formula; space group; functional; phonon mean free path at 50% cumulative lattice thermal conductivity at 300 K (BTE, r2SCAN+U) [nm]; Γ_4ph/Γ_total of heat-carrying phonons at 300 K (r2SCAN+U, BTE) [%]
SrZnCo(PO4)2; P-1, No. 2; r2SCAN+U; 26.7; 8.3